Nb6PtPd [P4/mmm], -0.5% biaxial strain in the (110) plane by PBE -> V/N 17 Å3/atom
LaAuCdCu [F-43m] by PBEsol -> V/N 21 Å3/atom
In3Bi [Fm-3m] by PW91 (remark: doubtful) -> mean magnitude of the group velocity on the Fermi surface 9.699 10⁵ m/s
Sb2Se3 [Pnma], +1.5% uniaxial strain along [010] by LDA (remark: doubtful) -> electron effective mass m* 0.15 m_0 [expt.: unstrained Sb2Se3 (Pnma): electron mass 2.2 m_e]